DFT results

r2SCAN+rVV10 gives In1 P2 Se6 Tl1 [P-1, no. 2] a Bader volume averaged over Tl sites of 32.4 Å^3, a Bader volume averaged over In sites of 17.1 Å^3, a Bader volume averaged over P sites of 14.9 Å^3 and a Bader volume averaged over Se sites of 31.2 Å^3.

DFT (r2SCAN) predicts that Mn2 Ni1 Rh5 [Pbam, no. 55] has a Bader volume averaged over Mn sites of 9.8 Å^3, a Bader volume averaged over Ni sites of 11.3 Å^3 and a Bader volume averaged over Rh sites of 15.1 Å^3.

DFT (r2SCAN) predicts that Au2 Cu3 Zn2 [C2/m, no. 12] has a Bader volume averaged over Cu sites of 12.3 Å^3, a Bader volume averaged over Au sites of 18.6 Å^3 and a Bader volume averaged over Zn sites of 11.7 Å^3.

r2SCAN+rVV10 gives C11H21NO7 [P21] a Bader volume averaged over C sites of 7.1 Å^3, a Bader volume averaged over H sites of 5.2 Å^3, a Bader volume averaged over O sites of 16.9 Å^3 and a Bader volume averaged over N sites of 12.1 Å^3.

DFT (r2SCAN) gives Ge1 Se4 Zn2 [I-4, no. 82] a Bader volume averaged over Zn sites of 14.8 Å^3, a Bader volume averaged over Ge sites of 15.9 Å^3 and a Bader volume averaged over Se sites of 30.4 Å^3.

DFT (r2SCAN) predicts that Al3 Ir1 Rh2 [P4/mmm, no. 123] has a Bader volume averaged over Rh sites of 21.2 Å^3, a Bader volume averaged over Ir sites of 23.2 Å^3 and a Bader volume averaged over Al sites of 4.7 Å^3.

r2SCAN+rVV10 predicts that PdF2 (palladium difluoride) [P21/c, no. 14] has a Bader volume averaged over Pd sites of 16.2 Å^3 and a Bader volume averaged over F sites of 12.0 Å^3.

DFT (r2SCAN) predicts that La2 Mg4 Pd1 Ru1 [Amm2, no. 38] has a Bader volume averaged over La sites of 26.8 Å^3, a Bader volume averaged over Mg sites of 12.4 Å^3, a Bader volume averaged over Ru sites of 44.4 Å^3 and a Bader volume averaged over Pd sites of 40.7 Å^3.

r2SCAN+rVV10 predicts that As1 I3 N2 Sr6 [C2/m, no. 12] has a Bader volume averaged over Sr sites of 20.0 Å^3, a Bader volume averaged over As sites of 42.6 Å^3, a Bader volume averaged over N sites of 24.6 Å^3 and a Bader volume averaged over I sites of 46.7 Å^3.

DFT (r2SCAN) predicts that As1 Pt2 Sc5 [I4/mcm, no. 140] has a Bader volume averaged over Sc sites of 12.7 Å^3, a Bader volume averaged over Pt sites of 30.4 Å^3 and a Bader volume averaged over As sites of 33.6 Å^3.

DFT (r2SCAN) gives ThCdAsN [R-3m] a Bader volume averaged over Th sites of 20.8 Å^3, a Bader volume averaged over Cd sites of 19.8 Å^3, a Bader volume averaged over As sites of 26.9 Å^3 and a Bader volume averaged over N sites of 16.3 Å^3.

r2SCAN+rVV10 gives Bi1 Cl6 K1 Li2 [R-3, no. 148] a Bader volume averaged over K sites of 21.5 Å^3, a Bader volume averaged over Li sites of 3.7 Å^3, a Bader volume averaged over Bi sites of 20.0 Å^3 and a Bader volume averaged over Cl sites of 32.8 Å^3.

r2SCAN+U predicts that F6 U1 Y1 [Fm-3m, no. 225] has a Bader volume averaged over Y sites of 12.6 Å^3, a Bader volume averaged over U sites of 21.0 Å^3 and a Bader volume averaged over F sites of 18.6 Å^3.

r2SCAN+U predicts that Co1 Cr1 Ge1 O6 [P42nm, no. 102] has a Bader volume averaged over Co sites of 6.9 Å^3, a Bader volume averaged over Cr sites of 6.5 Å^3, a Bader volume averaged over Ge sites of 6.0 Å^3 and a Bader volume averaged over O sites of 10.4 Å^3.

DFT (r2SCAN) predicts that Ac1 K1 O4 Sn1 [I4mm, no. 107] has a Bader volume averaged over K sites of 17.2 Å^3, a Bader volume averaged over Ac sites of 22.4 Å^3, a Bader volume averaged over Sn sites of 9.7 Å^3 and a Bader volume averaged over O sites of 14.6 Å^3.

DFT (r2SCAN) gives Tb2Au2Sn [P4/mbm] a Bader volume averaged over Tb sites of 17.1 Å^3, a Bader volume averaged over Au sites of 26.8 Å^3 and a Bader volume averaged over Sn sites of 29.5 Å^3.

DFT (r2SCAN) gives Ge3 La2 Pd1 Pt4 [P-4m2, no. 115] a Bader volume averaged over La sites of 20.8 Å^3, a Bader volume averaged over Pd sites of 17.8 Å^3, a Bader volume averaged over Pt sites of 22.5 Å^3 and a Bader volume averaged over Ge sites of 15.5 Å^3.

r2SCAN+U predicts that Ca1 Fe4 O16 P4 [P1, no. 1] has a Bader volume averaged over Ca sites of 13.0 Å^3, a Bader volume averaged over Fe sites of 11.3 Å^3, a Bader volume averaged over P sites of 2.8 Å^3 and a Bader volume averaged over O sites of 17.8 Å^3.

DFT (r2SCAN) predicts that Mg3 Pt2 Zr2 [R-3m, no. 166] has a Bader volume averaged over Mg sites of 7.0 Å^3, a Bader volume averaged over Zr sites of 16.3 Å^3 and a Bader volume averaged over Pt sites of 42.3 Å^3.

r2SCAN+U gives Ca2UMoO6 [R3] a Bader volume averaged over Ca sites of 12.2 Å^3, a Bader volume averaged over U sites of 15.4 Å^3, a Bader volume averaged over Mo sites of 12.7 Å^3 and a Bader volume averaged over O sites of 14.2 Å^3.

DFT (r2SCAN) gives Ag2 Ge1 Mn1 S4 [I-42m, no. 121] a Bader volume averaged over Ag sites of 22.0 Å^3, a Bader volume averaged over Mn sites of 14.5 Å^3, a Bader volume averaged over Ge sites of 13.2 Å^3 and a Bader volume averaged over S sites of 26.3 Å^3.

r2SCAN+rVV10 predicts that KTlGeSe3 [C2/m] has a Bader volume averaged over K sites of 22.8 Å^3, a Bader volume averaged over Tl sites of 31.5 Å^3, a Bader volume averaged over Ge sites of 15.5 Å^3 and a Bader volume averaged over Se sites of 36.8 Å^3.

DFT (r2SCAN) gives La3 N6 Pa1 Sr2 [C2/m, no. 12] a Bader volume averaged over Sr sites of 17.6 Å^3, a Bader volume averaged over La sites of 20.4 Å^3, a Bader volume averaged over Pa sites of 17.4 Å^3 and a Bader volume averaged over N sites of 17.2 Å^3.

DFT (r2SCAN) predicts that Ba1 O5 Pd1 Pr2 [P4/mbm, no. 127] has a Bader volume averaged over Ba sites of 23.6 Å^3, a Bader volume averaged over Pr sites of 16.2 Å^3, a Bader volume averaged over Pd sites of 16.8 Å^3 and a Bader volume averaged over O sites of 13.1 Å^3.